At the harmonic transition-state theory on rev-vdW-DF2 level, the splitting of adsorbed CHNH into adsorbed HCN and one hydrogen adatom on the silicon-terminated (210) face of HfSi (axis lengths b < c < a) (remark: this method missed its lab check on barriers) shows a log10 of the forward rate constant in s⁻¹ at 200 °C of 1.3, a log10 of the forward rate constant in s⁻¹ at 300 °C of 3.5, a log10 of the forward rate constant in s⁻¹ at 400 °C of 5.0 and a base-10 logarithm of the per-site reverse rate constant in s⁻¹ at 300 °C and unit coverages of 4.0.
At the harmonic transition-state theory on RPBE//rev-vdW-DF2 level, the reaction Ni(CH3CH(CH3)NC(CH2)NCH(CH3)CH3)(iPr-amd)* → Ni(iPr-amd)* + CH3CH(CH3)NC(CH2)NCH(CH3)CH3* on Si-terminated NiSi2(111) (iPr-amd: N,N'-diisopropylacetamidinate) (remark: close to its periodic image, so may depend on the cell's size) shows a log10 of the forward rate constant in s⁻¹ at 200 °C of 11.8, a log10 of the forward rate constant in s⁻¹ at 300 °C of 12.0, a log10 of the forward rate constant in s⁻¹ at 400 °C of 12.1 and a base-10 logarithm of the per-site reverse rate constant in s⁻¹ at 300 °C and unit coverages of -7.4.
According to harmonic transition-state theory on RPBE//rev-vdW-DF2, CH2NCH2* → CH2N* + CH2* on Hf/N-terminated HfN(100) (remark: the program warned about an electronic state) has a log10 of the forward rate constant in s⁻¹ at 200 °C of 2.1, a log10 of the forward rate constant in s⁻¹ at 300 °C of 4.0, a log10 of the forward rate constant in s⁻¹ at 400 °C of 5.3 and a base-10 logarithm of the per-site reverse rate constant in s⁻¹ at 300 °C and unit coverages of 2.3.
According to harmonic transition-state theory on rev-vdW-DF2, the elementary step TiF4* + SiH3* → TiF3* + SiH3F* on Si-terminated C54-TiSi2(111) (remark: this method missed its lab check on barriers; only an estimate, as no saddle converged) has a log10 of the forward reaction rate per site in s⁻¹ at unit coverages and 200 °C of 6.5, a log10 of the forward reaction rate per site in s⁻¹ at unit coverages and 300 °C of 7.5, a log10 of the forward reaction rate per site in s⁻¹ at unit coverages and 400 °C of 8.2 and a base-10 logarithm of the per-site reverse rate constant in s⁻¹ at 300 °C and unit coverages of 5.9.
According to harmonic transition-state theory on r2SCAN+rVV10//rev-vdW-DF2, the surface reaction SiClF2* → SiClF* + F* on the Si-terminated MnP-type RhSi(011) surface (axes b < a < c) (remark: the same calculation in rev-vdW-DF2 missed its lab check on barriers) has a log10 of the forward rate constant in s⁻¹ at 200 °C of 9.6, a log10 of the forward rate constant in s⁻¹ at 300 °C of 10.1, a log10 of the forward rate constant in s⁻¹ at 400 °C of 10.4 and a base-10 logarithm of the per-site reverse rate constant in s⁻¹ at 300 °C and unit coverages of 7.0.
According to harmonic transition-state theory on optB88-vdW//rev-vdW-DF2, the reaction Al(CH3)2Cl2* → Al(CH3)2Cl* + Cl* on Al/Sc-terminated Al3Sc(111) (remark: the same calculation in rev-vdW-DF2 missed its lab check on barriers) has a log10 of the forward rate constant in s⁻¹ at 200 °C of 11.1, a log10 of the forward rate constant in s⁻¹ at 300 °C of 11.3, a log10 of the forward rate constant in s⁻¹ at 400 °C of 11.5 and a base-10 logarithm of the per-site reverse rate constant in s⁻¹ at 300 °C and unit coverages of 8.9.
At the harmonic transition-state theory on optB88-vdW//rev-vdW-DF2 level, the reaction CH4* → CH3* + H* on Ru(0001) precovered with 5.9 I per nm² (1.02 nm² cell) (remark: the same calculation in rev-vdW-DF2 missed its lab check on clean surfaces' barriers) shows a log10 of the forward rate constant in s⁻¹ at 200 °C of 2.2, a log10 of the forward rate constant in s⁻¹ at 300 °C of 3.6, a log10 of the forward rate constant in s⁻¹ at 400 °C of 4.6, a base-10 logarithm of the per-site reverse rate constant in s⁻¹ at 300 °C and unit coverages of 9.0 and a common logarithm of the reaction probability per surface collision from the gas phase at 300 °C, layer blocking not included of -6.4.
According to harmonic transition-state theory on rev-vdW-DF2, H transfer from adsorbed acac to the Mo(111) surface to form adsorbed CH3C(O)CHC(CH2)O (acac: acetylacetonate) (remark: this method missed its lab check on barriers) has a log10 of the forward rate constant in s⁻¹ at 200 °C of 10.0, a log10 of the forward rate constant in s⁻¹ at 300 °C of 10.5, a log10 of the forward rate constant in s⁻¹ at 400 °C of 10.8 and a base-10 logarithm of the per-site reverse rate constant in s⁻¹ at 300 °C and unit coverages of 6.2.
At the harmonic transition-state theory on RPBE//rev-vdW-DF2 level, the elementary step *AlH2(Me-amd) → *AlH2 + *Me-amd on the Al/Ni termination of NiAl(110) (Me-amd: N,N'-dimethylacetamidinate) shows a log10 of the forward rate constant in s⁻¹ at 200 °C of -4.6, a log10 of the forward rate constant in s⁻¹ at 300 °C of -2.0, a log10 of the forward rate constant in s⁻¹ at 400 °C of -0.2, a base-10 logarithm of the per-site reverse rate constant in s⁻¹ at 300 °C and unit coverages of 8.4 and a log10 of the probability of reaction per surface impingement from the gas at 300 °C of -8.4.
According to harmonic transition-state theory on rev-vdW-DF2, the reaction CH3N(CH)CHCHNCH3* → CH3NCHCH* + CH3NCH* on Co/Si-terminated CoSi(100) (remark: this method missed its lab check on barriers) has a log10 of the forward rate constant in s⁻¹ at 200 °C of 1.6, a log10 of the forward rate constant in s⁻¹ at 300 °C of 3.6, a log10 of the forward rate constant in s⁻¹ at 400 °C of 5.0 and a base-10 logarithm of the per-site reverse rate constant in s⁻¹ at 300 °C and unit coverages of 0.2.
At the harmonic transition-state theory on rev-vdW-DF2 level, the elementary step CH3C(N)NC(CH2)CH2* + * → CH2C(CH2)N* + CH3CN* on Cu(111) (remark: this method missed its lab check on barriers) shows a log10 of the forward rate constant in s⁻¹ at 200 °C of 0.4, a log10 of the forward rate constant in s⁻¹ at 300 °C of 2.7, a log10 of the forward rate constant in s⁻¹ at 400 °C of 4.4 and a base-10 logarithm of the per-site reverse rate constant in s⁻¹ at 300 °C and unit coverages of 9.3.
At the harmonic transition-state theory on r2SCAN+rVV10//rev-vdW-DF2 level, the reaction MoF5* + SiI3* → MoF4* + SiFI3* on Si-terminated Mo3Si(110) (remark: the same calculation in rev-vdW-DF2 missed its lab check on barriers) shows a log10 of the forward reaction rate per site in s⁻¹ at unit coverages and 200 °C of -0.1, a log10 of the forward reaction rate per site in s⁻¹ at unit coverages and 300 °C of 2.1 and a log10 of the forward reaction rate per site in s⁻¹ at unit coverages and 400 °C of 3.7.
At the harmonic transition-state theory on rev-vdW-DF2 level, the reaction ZrCpCl2* → ZrCl2* + (Cp)* on Si-terminated ZrSi2(021) (axes c < a < b) (remark: this method missed its lab check on barriers; close to its periodic image, so may depend on the cell's size; the barrier may be too low, as DFT didn't follow the whole path; a much lower path may exist) shows a log10 of the forward rate constant in s⁻¹ at 200 °C of -8.1, a log10 of the forward rate constant in s⁻¹ at 300 °C of -4.4, a log10 of the forward rate constant in s⁻¹ at 400 °C of -1.8 and a base-10 logarithm of the per-site reverse rate constant in s⁻¹ at 300 °C and unit coverages of 4.1.
At the harmonic transition-state theory on r2SCAN+rVV10//rev-vdW-DF2 level, the reaction TiHNCl* → TiHCl* + N* on N/Ti-terminated TiN(100) (remark: the same calculation in rev-vdW-DF2 missed its lab check on barriers) shows a log10 of the forward rate constant in s⁻¹ at 200 °C of -20.0, a log10 of the forward rate constant in s⁻¹ at 300 °C of -14.3, a log10 of the forward rate constant in s⁻¹ at 400 °C of -10.2 and a base-10 logarithm of the per-site reverse rate constant in s⁻¹ at 300 °C and unit coverages of 11.7.
According to harmonic transition-state theory on r2SCAN+rVV10//rev-vdW-DF2, the splitting of an adsorbed CCCC molecule into 2 C2 adspecies on Al/Co-terminated CoAl(110) (remark: the same calculation in rev-vdW-DF2 missed its lab check on barriers; the energy of spin polarization is rev-vdW-DF2's; the slab's lower magnetic state isn't used) has a log10 of the forward rate constant in s⁻¹ at 200 °C of -6.8, a log10 of the forward rate constant in s⁻¹ at 300 °C of -3.3 and a log10 of the forward rate constant in s⁻¹ at 400 °C of -0.9.
At the harmonic transition-state theory on r2SCAN+rVV10//rev-vdW-DF2 level, the reaction Al(CH2CHCH2)(C2H5)* → Al(C2H5)* + CH2CHCH2* on Al/Rh-terminated RhAl(110) (remark: the same calculation in rev-vdW-DF2 missed its lab check on barriers; a bond is so stretched that an adsorbate may be little more than its pieces) shows a log10 of the forward rate constant in s⁻¹ at 200 °C of 10.6, a log10 of the forward rate constant in s⁻¹ at 300 °C of 11.0 and a log10 of the forward rate constant in s⁻¹ at 400 °C of 11.2.
At the harmonic transition-state theory on optB88-vdW//rev-vdW-DF2 level, the reaction cyclo[CCCHCHCHCH]* → CCHCHCHCHC* on Si-terminated TiSi(210) (axes b < c < a) (remark: the same calculation in rev-vdW-DF2 missed its lab check on barriers) shows a log10 of the forward rate constant in s⁻¹ at 200 °C of 2.2, a log10 of the forward rate constant in s⁻¹ at 300 °C of 4.1, a log10 of the forward rate constant in s⁻¹ at 400 °C of 5.4 and a log10(k_rev/s⁻¹) at 300 °C of 4.1.
According to harmonic transition-state theory on optB88-vdW//rev-vdW-DF2, the surface reaction HF* + O* → OH* + F* on the Co(0001) surface (remark: the same calculation in rev-vdW-DF2 missed its lab check on barriers; a lower minimum lies just before the saddle) has a log10 of the forward reaction rate per site in s⁻¹ at unit coverages and 200 °C of 13.0, a log10 of the forward reaction rate per site in s⁻¹ at unit coverages and 300 °C of 13.0 and a log10 of the forward reaction rate per site in s⁻¹ at unit coverages and 400 °C of 12.6.
According to harmonic transition-state theory on rev-vdW-DF2, Al(CH3CH(CH2)CH3)3Cl* → Al(CH3CH(CH2)CH3)2Cl* + CH3CH(CH2)CH3* on the Al-terminated RuAl(100) surface (remark: this method missed its lab check on barriers; only an estimate, as no saddle converged) has a log10 of the forward rate constant in s⁻¹ at 200 °C of 5.0, a log10 of the forward rate constant in s⁻¹ at 300 °C of 6.5, a log10 of the forward rate constant in s⁻¹ at 400 °C of 7.6 and a base-10 logarithm of the per-site reverse rate constant in s⁻¹ at 300 °C and unit coverages of 1.9.
According to harmonic transition-state theory on r2SCAN+rVV10//rev-vdW-DF2, cleavage of fluorine from surface-bound SiFCH3, with SiCH3 and F both staying adsorbed, on tetragonal MoSi2(112) terminated by silicon (remark: the same calculation in rev-vdW-DF2 missed its lab check on barriers) has a log10 of the forward rate constant in s⁻¹ at 200 °C of 4.2, a log10 of the forward rate constant in s⁻¹ at 300 °C of 5.7 and a log10 of the forward rate constant in s⁻¹ at 400 °C of 6.7.
According to harmonic transition-state theory on r2SCAN+rVV10//rev-vdW-DF2, the reaction Al(N(CH3)2)(acac)* → Al(acac)* + N(CH3)2* on Al-terminated θ-CuAl2(001) (acac: acetylacetonate) (remark: the same calculation in rev-vdW-DF2 missed its lab check on barriers) has a log10 of the forward rate constant in s⁻¹ at 200 °C of 3.0, a log10 of the forward rate constant in s⁻¹ at 300 °C of 4.8 and a log10 of the forward rate constant in s⁻¹ at 400 °C of 6.1.
According to harmonic transition-state theory on r2SCAN+rVV10//rev-vdW-DF2, the reaction cyclo[C(CCH2)CCHCHCH]* → cyclo[C(C)CCHCHCH]* + CH2* on Ni/Si-terminated NiSi(111) (remark: the same calculation in rev-vdW-DF2 missed its lab check on barriers; the barrier may be too low, as DFT didn't follow the whole path) has a log10 of the forward rate constant in s⁻¹ at 200 °C of -3.1, a log10 of the forward rate constant in s⁻¹ at 300 °C of -0.2 and a log10 of the forward rate constant in s⁻¹ at 400 °C of 2.0.
At the harmonic transition-state theory on r2SCAN+rVV10//rev-vdW-DF2 level, SiHCl3(a) → SiHCl2(a) + Cl(a) on CoSi2(110)-Co/Si (remark: the same calculation in rev-vdW-DF2 missed its lab check on barriers; it probably has a faster way to split) shows a log10 of the forward rate constant in s⁻¹ at 200 °C of 9.2, a log10 of the forward rate constant in s⁻¹ at 300 °C of 9.7, a log10 of the forward rate constant in s⁻¹ at 400 °C of 10.1, a base-10 logarithm of the per-site reverse rate constant in s⁻¹ at 300 °C and unit coverages of 0.3 and a log10 of the probability of reaction per surface impingement from the gas at 300 °C of -2.6.
According to harmonic transition-state theory on rev-vdW-DF2, Ir(C2H4)(CO)3* → Ir(CO)3* + C2H4* on Al/Ir-terminated IrAl(110) (remark: this method missed its lab check on barriers; the barrier may be too low, as DFT didn't follow the whole path; the barrier may be far too high, as the path may not begin at the reactant's lowest pose) has a log10 of the forward rate constant in s⁻¹ at 200 °C of 5.9, a log10 of the forward rate constant in s⁻¹ at 300 °C of 7.3, a log10 of the forward rate constant in s⁻¹ at 400 °C of 8.3 and a base-10 logarithm of the per-site reverse rate constant in s⁻¹ at 300 °C and unit coverages of 2.8.
At the harmonic transition-state theory on RPBE//rev-vdW-DF2 level, *Ir(CH2CHCH) → *Ir + *CH2CHCH on Ir(211) shows a log10 of the forward rate constant in s⁻¹ at 200 °C of 4.7, a log10 of the forward rate constant in s⁻¹ at 300 °C of 6.1, a log10 of the forward rate constant in s⁻¹ at 400 °C of 7.2 and a base-10 logarithm of the per-site reverse rate constant in s⁻¹ at 300 °C and unit coverages of 7.5.
According to harmonic transition-state theory on r2SCAN+rVV10//rev-vdW-DF2, the reaction CHCHC(CHC)CHCH* + O* → CHCHC(CHC)CHC* + OH* on the Ni(111) surface (remark: the same calculation in rev-vdW-DF2 missed its lab check on barriers) has a log10 of the forward reaction rate per site in s⁻¹ at unit coverages and 200 °C of 1.0, a log10 of the forward reaction rate per site in s⁻¹ at unit coverages and 300 °C of 3.2, a log10 of the forward reaction rate per site in s⁻¹ at unit coverages and 400 °C of 4.7 and a base-10 logarithm of the per-site reverse rate constant in s⁻¹ at 300 °C and unit coverages of 3.7.
At the harmonic transition-state theory on RPBE//rev-vdW-DF2 level, splitting of CH3OH* into CH3* and OH* on the (111) face of rhodium with preadsorbed chlorine at 6.0 × 10¹⁴ cm⁻² (surface cell area 1.01 nm²) shows a log10 of the forward rate constant in s⁻¹ at 200 °C of -8.8, a log10 of the forward rate constant in s⁻¹ at 300 °C of -5.2, a log10 of the forward rate constant in s⁻¹ at 400 °C of -2.6, a base-10 logarithm of the per-site reverse rate constant in s⁻¹ at 300 °C and unit coverages of -1.9 and a common logarithm of the reaction probability per surface collision from the gas phase at 300 °C, layer blocking not included of -22.4.
According to harmonic transition-state theory on RPBE//rev-vdW-DF2, the surface reaction cyclo[C(CH3)(SiH2)CHCHCHCH](ads) → cyclo[C(CH3)(SiH)CHCHCHCH](ads) + H(ads) on PtSi(011) (Si termination, b < a < c setting) (remark: the saddle has no imaginary mode on a rigid slab) has a log10 of the forward rate constant in s⁻¹ at 200 °C of 5.4, a log10 of the forward rate constant in s⁻¹ at 300 °C of 6.7, a log10 of the forward rate constant in s⁻¹ at 400 °C of 7.5 and a base-10 logarithm of the per-site reverse rate constant in s⁻¹ at 300 °C and unit coverages of 5.1.
According to harmonic transition-state theory on rev-vdW-DF2, MoO(NH)Cl(ad) → MoO(NH)(ad) + Cl(ad) on β-Mo2N(001) (Mo/N-terminated) (remark: this method missed its lab check on barriers; the program warned about an electronic state) has a log10 of the forward rate constant in s⁻¹ at 200 °C of 9.5, a log10 of the forward rate constant in s⁻¹ at 300 °C of 10.1, a log10 of the forward rate constant in s⁻¹ at 400 °C of 10.6 and a base-10 logarithm of the per-site reverse rate constant in s⁻¹ at 300 °C and unit coverages of 5.8.
At the harmonic transition-state theory on RPBE//rev-vdW-DF2 level, the step in which adsorbed TaI5 and adsorbed AlI2 react to give adsorbed TaI4 and adsorbed AlI3 on Al-terminated Al3Ta(110) shows a log10 of the forward reaction rate per site in s⁻¹ at unit coverages and 200 °C of 9.7, a log10 of the forward reaction rate per site in s⁻¹ at unit coverages and 300 °C of 10.2, a log10 of the forward reaction rate per site in s⁻¹ at unit coverages and 400 °C of 10.5 and a base-10 logarithm of the per-site reverse rate constant in s⁻¹ at 300 °C and unit coverages of -2.8.
According to harmonic transition-state theory on optB88-vdW//rev-vdW-DF2, the reaction BC* → B* + C* on Si-terminated tetragonal WSi2(112) (remark: the same calculation in rev-vdW-DF2 missed its lab check on barriers; the surface itself rearranges) has a log10 of the forward rate constant in s⁻¹ at 200 °C of -5.4, a log10 of the forward rate constant in s⁻¹ at 300 °C of -2.2 and a log10 of the forward rate constant in s⁻¹ at 400 °C of 0.1.
At the harmonic transition-state theory on rev-vdW-DF2 level, the SiF2N(CH3)2_ads → N(CH3)2_ads + SiF2_ads step on the Ru/Si-terminated surface of CsCl-type RuSi(110) (remark: this method missed its lab check on barriers) shows a log10 of the forward rate constant in s⁻¹ at 200 °C of 2.6, a log10 of the forward rate constant in s⁻¹ at 300 °C of 4.6, a log10 of the forward rate constant in s⁻¹ at 400 °C of 6.0 and a base-10 logarithm of the per-site reverse rate constant in s⁻¹ at 300 °C and unit coverages of 11.0.